DFT results

| formula | case | theory | remark | result |
|---|---|---|---|---|
| amorphous In-Zn oxide (In:Zn = 1:2) | O atom (bonded to 1 In and 3 Zn; 3.08 Å from the defect) at interstitial H (charge -1; as a hydroxyl; nearest metals Zn at 2.5 Å, Zn at 2.5 Å, Zn at 2.7 Å, In at 2.9 Å and Zn at 3.1 Å) | HSE06 on r2SCAN geometries | such values missed their lab check; a learned potential made the glass; it may ionize in a larger cell; metals trap two of the electrons, and in HSE06 such forms are almost never as stable as charge +1; includes a lasting rearrangement of the glass | C_Q (e²qQ/h) of ¹⁷O 3.04 MHz |
| amorphous In-Ga-Zn oxide (In:Ga:Zn = 2:2:1) | O atom (bonded to 2 In and 1 Ga; 3.99 Å from the defect) at interstitial H (charge +1; as a hydroxyl; nearest metals Zn at 2.3 Å, In at 2.5 Å, Zn at 2.6 Å, In at 2.6 Å and In at 2.8 Å) | LAK on r2SCAN geometries | such values missed their lab check; a learned potential made the glass | C_Q (e²qQ/h) of ¹⁷O 4.65 MHz |
| amorphous InGaZnO4 (cooled at 3 K/ps) | O atom (bonded to 2 In and 1 Ga; 3.77 Å from the defect) at an O vacancy holding one H (charge +1; as H on metal; the missing O was bonded to 2 Ga and 1 Zn; nearest metals Ga at 1.8 Å, Ga at 2.0 Å, Zn at 2.7 Å, Zn at 2.9 Å and Zn at 3.2 Å) | LAK on r2SCAN geometries | such values missed their lab check; a learned potential made the glass | C_Q (e²qQ/h) of ¹⁷O 5.41 MHz |
| amorphous indium gallium zinc oxide with an atomic ratio of In:Ga:Zn = 5:1:3 | O atom (bonded to 3 In and 1 Zn at 1.98 to 2.46 Å), defect-free, quenched sample 4 | LAK on r2SCAN geometries | such values missed their lab check; a learned potential made the glass; the sign means little, as η is near 1 | C_Q (e²qQ/h) of ¹⁷O -2.69 MHz |
| amorphous In₂O₃ | O atom (bonded to 3 In; 3.34 Å from the defect) at an O vacancy (charge +2; the missing O was bonded to 3 In; nearest metals In at 2.1 Å, In at 2.5 Å, In at 3.3 Å, In at 3.4 Å and In at 3.5 Å) | r²SCAN | such values missed their lab check; a learned potential made the glass; includes a lasting rearrangement of the glass | C_Q (e²qQ/h) of ¹⁷O 4.18 MHz; electric field gradient asymmetry parameter 0.42 |
| amorphous InGaO_x (In/Ga = 3/1) | O atom (bonded to 3 In and 1 Ga at 1.87 to 2.56 Å), defect-free, quenched sample 2 | r²SCAN | such values missed their lab check; a learned potential made the glass | C_Q (e²qQ/h) of ¹⁷O 3.28 MHz; electric field gradient asymmetry parameter 0.31 |
| amorphous indium gallium zinc oxide with an atomic ratio of In:Ga:Zn = 4:2:3 | O atom (bonded to 1 In and 2 Zn; 3.51 Å from the defect) at an O vacancy (charge 0; the missing O was bonded to 2 In and 2 Zn; nearest metals In at 2.1 Å, Zn at 2.1 Å, Zn at 2.6 Å, In at 3.2 Å and In at 3.5 Å) | HSE06 on r2SCAN geometries | such values missed their lab check; a learned potential made the glass; it may ionize in a larger cell; includes a lasting rearrangement of the glass | C_Q (e²qQ/h) of ¹⁷O 5.75 MHz |
| amorphous indium gallium zinc oxide with an atomic ratio of In:Ga:Zn = 2:3:1 | O atom (of a hydroxyl; neighbours In at 2.15 Å (which has 6 O), In at 2.24 Å (6 O), In at 2.39 Å (5 O); H at 0.981 Å; 0.98 Å from the defect) at interstitial H (charge +1; as a hydroxyl; nearest metals Ga at 2.6 Å, In at 2.6 Å, Ga at 2.7 Å, In at 2.8 Å and In at 3.0 Å) | r²SCAN | such values missed their lab check; a learned potential made the glass | C_Q (e²qQ/h) of ¹⁷O -5.37 MHz; electric field gradient asymmetry parameter 0.05 |
| amorphous indium gallium zinc oxide with an atomic ratio of In:Ga:Zn = 3:1:1 | O atom (bonded to 3 In and 1 Zn at 2.00 to 2.53 Å), defect-free, quenched sample 4 | r2SCAN with semicore states | such values missed their lab check; a learned potential made the glass | C_Q (e²qQ/h) of ¹⁷O -2.13 MHz |
| amorphous InZnO_x (In/Zn = 1/3) | O atom (bonded to 3 In and 1 Zn; to 3 In and 2 Zn without the defect; 3.04 Å from the defect) at interstitial H (charge +1; as a hydroxyl; nearest metals Zn at 2.4 Å, Zn at 2.4 Å, Zn at 2.5 Å, Zn at 2.9 Å and Zn at 2.9 Å) | LAK on r2SCAN geometries | such values missed their lab check; a learned potential made the glass | C_Q (e²qQ/h) of ¹⁷O 4.15 MHz |
| amorphous indium gallium zinc oxide with an atomic ratio of In:Ga:Zn = 2:1:2 | O atom (bonded to 2 In, 1 Ga and 1 Zn; 2.69 Å from the defect) at interstitial H (charge +1; as a hydroxyl; nearest metals Ga at 2.3 Å, Zn at 2.5 Å, In at 2.5 Å, Ga at 2.6 Å and Zn at 2.9 Å) | HSE06 on r2SCAN geometries | such values missed their lab check; a learned potential made the glass | C_Q (e²qQ/h) of ¹⁷O 2.63 MHz |
| amorphous indium gallium zinc oxide with an atomic ratio of In:Ga:Zn = 1:1:4 | O atom (bonded to 4 Zn; 2.63 Å from the defect) at an O vacancy holding two H (charge 0; as two H on metals; the missing O was bonded to 1 In and 3 Zn; nearest metals Zn at 1.9 Å, Zn at 2.1 Å, Zn at 2.3 Å, In at 2.6 Å and Zn at 3.1 Å) | HSE06 on r2SCAN geometries | such values missed their lab check; a learned potential made the glass; the sign means little, as η is near 1 | C_Q (e²qQ/h) of ¹⁷O -2.46 MHz |